Simulation summary

Crystal, Case, Functional, Remark, Absolute VBM position (referenced to the vacuum above) [eV], Conduction band edge E_c relative to the vacuum level on the upper side [eV]
1L-GaS on polar 1L-Ga2S3 (α-In2Se3 type), "1×1 on 1×1 cells, the polar layer strained to fit, the polar layer's dipole away from GaS, which lies on its sixfold side", rev-vdW-DF2, not checked against measurements, -6.328, -5.152
"MoSSe/MoSe2 bilayer (AbA BaB stacking, top layer ordered S-Mo-Se from the interface outward)", "sites lettered from the bottom, anions in capitals, strained to a common lattice", optB86b-vdW, not checked against measurements, -4.787, -3.940